Simulation summary

[r2SCAN ΔSCF on r2SCAN+rVV10 geometries] CH3-terminated amorphous SiO2 (4.1 Si-CH3 nm⁻²), O atom (in a molecule with no bond to the surface; bonded to C) of intact adsorbed CF3COOH, surface coverage 0.69 nm⁻² (remark: not checked against measurements; one small patch, and a learned potential made the glass): O 1s core-level shift with respect to C-bound O in gaseous CF3COOH = -1.71 eV, O 1s initial-state shift vs. C-bound O in CF3COOH(g) = -0.66 eV, final-state contribution to the O 1s core-level shift relative to O bonded to C in gas-phase CF3COOH = -1.05 eV
[r2SCAN+rVV10] O-precovered Ru(0001) (0.25 ML, hcp sites, 2×2), O atom (bonded to C, and to Ru of the surface) of intact adsorbed EtCOOH, surface coverage 0.99 nm⁻²: r(O-C) = 1.23 Å, length of the O-Ru bond to the substrate = 2.12 Å, height relative to the topmost heavy atom of the surface before adsorption = 0.9 Å
[r2SCAN+rVV10] unsupported (-111) nanosheet comprising 6 cationic layers of m-ZrO2 (P21/c), bare, doped with 1 Ge for Zr per 44 Å² cell, dopants in the second cation layer (remark: this method missed its lab check): segregation energy from the film's middle (negative if favorable) = -0.045 eV per Ge
[CCSD(T)//ωB97X-D3(BJ)] gaseous MoO(Me-amd), name: (N,N'-dimethylacetamidinato)oxomolybdenum (remark: not checked against measurements): ionisation energy (vertical) = 6.64 eV, adiabatic ionization energy = 6.31 eV, VEA = 0.23 eV
[RPBE on r2SCAN+rVV10 geometries] isolated Sb atom on a suspended pristine GaS monolayer (remark: not checked against measurements; assumes that the spin changes freely): trans-sheet penetration energy barrier measured from the as-landed position = 3.00 eV
[RPBE on r2SCAN geometries] TiN [Fm-3m], Ni on Ti's site (remark: not checked against measurements; may not be converged with the cell's size): E_sol(Ni), μ_Ni = E_bulk(Ni), μ_Ti = E_bulk(Ti) = 4.41 eV
[harmonic transition-state theory on rev-vdW-DF2] reaction Co(tmeda)(CH3)Cl* → Co(tmeda)Cl* + CH3* on Al/Co-terminated CoAl(110), tmeda: tetramethylethylenediamine (remark: this method missed its lab check on barriers): log10 of the rate constant of the forward reaction in s⁻¹ at 200 °C = 12.7, log10 of the rate constant of the forward reaction in s⁻¹ at 300 °C = 12.8, log10 of the rate constant of the forward reaction in s⁻¹ at 400 °C = 12.8, log10 of the reverse rate coefficient in s⁻¹ per surface site at 300 °C, for unit coverages of the reacting species = 5.4
[LAK + Landauer transport] O-doped Σ5 (210)[001] symmetric tilt grain boundary in fcc Rh, interstitial solute, areal density 6.19 nm⁻² (remark: the same calculation in r2SCAN missed its lab check on pure metals' clean boundaries; may not be converged): ΔRA relative to the clean boundary = 0.22 fΩ m², AR = 0.522 fΩ m², mean reflection coefficient for electrons = 55.4 %, Landauer G/A = 1.061 ×10¹⁵ S/m²
[CCSD(T)//ωB97X-D3(BJ)] gas-phase dissociative attachment (e + CuF(NH2) → NH2⁻ + CuF) (remark: not checked against measurements): Eth (thermochemical, 0 K) = 1.84 eV
[r2SCAN] Al [Fm-3m], Cr on Al's site at the top of the slip by 1/6[11-2] on (111): nearest-neighbour distance of Cr at the site closest to the fault plane = 2.738 Å, nearest-neighbor distance of Cr far from the fault = 2.78 Å, relaxation volume far from the fault = -3.3 Å³
[HSE06 on r2SCAN geometries] amorphous Ga-Zn-O with Ga:Zn = 1:5, Zn atom (bonded to 4 O and 1 H; to 4 O without the defect; 2.01 Å from the defect) at interstitial H (charge -1; as H on metal; nearest metals Zn at 1.7 Å, Zn at 2.0 Å, Zn at 2.2 Å, Zn at 3.0 Å and Ga at 3.2 Å) (remark: such values missed their lab check; a learned potential made the glass; usually not the lowest form at this charge): ⁶⁷Zn quadrupole coupling C_Q (eQV_zz/h) = -26.2 MHz
[rev-vdW-DF2 with HSE06 band edges] zinc-blende gallium antimonide, carbon at an interstitial site, each chemical potential set to the energy per atom of the pure element (remark: an unsure finite-size correction; a lower state may be missing; not converged with the cell's size; not checked against measurements): formation energy (EF = Eg/2) = 4.22 eV, stable charge state q at midgap EF = 0.00 e
[r2SCAN+rVV10] (Ga, Ta) co-doped SrTiO3 perovskite (1 Ga and 1 Ta on Ti sites per 8 f.u.), lowest arrangement found, stress-free, space group R3 (remark: not checked against measurements): mean distance between tantalum and its coordinating neighbours = 1.971 Å, minimum bond length around Ta = 1.964 Å, effective number of nearest neighbors around Ta = 6, maximum displacement of tantalum atoms from their ideal sites = 0.01 Å, maximum displacement of oxygen atoms from their ideal sites = 0.25 Å
[r2SCAN ΔSCF] amorphous form of In2O3, O atom (of a hydroxyl; neighbours In at 2.18 Å (which has 5 O), In at 2.19 Å (5 O), In at 2.29 Å (7 O); H at 1.001 Å; 1.0 Å from the defect) at interstitial H (charge +1; as a hydroxyl; nearest metals In at 2.5 Å, In at 2.5 Å, In at 2.7 Å, In at 2.8 Å and In at 2.9 Å) (remark: a learned potential made the glass; without the cell's charged background, about 0.2 eV higher per unit of positive charge): O 1s binding energy relative to the average for oxygen in the defect-free film = 1.43 eV
[DD-PBE0] N_O in amorphous In-Ga-Zn-O (In:Ga:Zn = 1:3:2), O site originally coordinated by two Ga at 1.86 and 1.89 Å and one In at 2.19 Å (remark: a learned potential made the glass; not checked against measurements, and a related check on crystals missed; one site in one model): energy of reaction of ½N2 with the oxygen vacancy of charge 0 to give a filled site of charge -1 (Fermi level at the bottom of the conduction band, negative if energetically favourable) = -1.15 eV, energy of reaction of ½N2 with the oxygen vacancy of charge +2 to give a filled site of charge -1 (Fermi level at the bottom of the conduction band, negative if energetically favourable) = -3.06 eV
[r2SCAN] Na_i in amorphous Ti42Si8N50, seeded in the largest open-volume sites and relaxed, site-averaged (remark: a learned potential made the glass): atoms-in-molecules (AIM) charge on Na in its relaxed site = 0.83 e, Bader volume of Na at rest = 7.6 Å³, m_Na at the local minimum = 0.0 Bohr magnetons, minimum interatomic distance to Na at its resting site = 2.32 Å
[HSE06 + Boltzmann transport with a constant relaxation time] Heusler Ni2TiGa [Fm-3m], r2SCAN structure (remark: the same calculation in r2SCAN missed its lab check on Hall coefficients for a constant mean free path; the lattice has imaginary phonons at 295 K in one or more functionals; the mean Hall coefficient's sign depends on the scattering that is assumed): ordinary Hall effect (OHE) coefficient at 295 K (weak field, negative for electrons) = 1.14 ×10⁻¹⁰ m³/C
[r2SCAN + Boltzmann transport with a constant mean free path] fcc silver, structure optimized with r2SCAN (remark: this method missed its lab check): effective carrier density derived from the magnitude of the averaged Hall coefficient at 295 K = 8.72 ×10²² cm⁻³, Hall mobility per nm of mean free path at 295 K = 0.840 cm2/V·s
[ωB97M-V//ωB97X-D3(BJ)] gas-phase dissociation AlMe3(OMe2)⁻ (in loosely held pieces) → AlMe3⁻ + Me2O (remark: not checked against measurements): dissociation energy (T = 0 K) = 1.61 eV
[r2SCAN-D4//PBE0-D3(BJ)] gas-phase reaction BBr3 + H2O → BBr2(OH) + HBr: 298 K reaction enthalpy = -67.9 kJ/mol
[PBE0-D3(BJ)/SMD//B3LYP-D4] aqueous cleavage of the Si-Si bond of Si(OH)-Si under the dimer of a nine-atom cage cut from Si(100) and capped with H (a cluster model of silicon) by HF, with 3 extra explicit water molecules and 1 M etchant, via an associative route (remark: this method missed its lab check): Gibbs free energy of activation ΔG‡ at 25 °C for the greatest climb from the reactants or any previously reached minimum = 78.4 kJ/mol, log10 of the per-bond transition state theory rate in s⁻¹ at 25 °C in 1 M etchant = -0.9
[DD-RSH-CAM] monoclinic ZrO2 [P21/c], Ge on Zr's site (remark: the carriers may be the host's own; a charge may not be stable): (2+/0) thermodynamic transition level above the valence band edge = 1.74 eV, (2+/0) thermodynamic transition level below the conduction band edge = 4.55 eV
[PBE0-D3(BJ)/SMD//B3LYP-D4] Si–Si bond-breaking reaction between HF2⁻ and SiH2(OH)-Si(SiH3)(GeH3)2, a cluster model for SiGe, in water, with 3 extra explicit water molecules and 1 M etchant, via an associative route (remark: this method missed its lab check; the change with temperature is unreliable): log10 of the per-bond transition state theory rate in s⁻¹ at 80 °C in 1 M etchant = 3.5
[rev-vdW-DF2 with HSE06 band edges] sinoite (disilicon dinitride oxide), magnesium at an interstitial site, each chemical potential set to the energy per atom of the pure element (remark: a lower state may be missing; an unsure finite-size correction; not checked against measurements): formation energy (EF = Eg/2) = 0.99 eV, stable charge state q at midgap EF = 2 e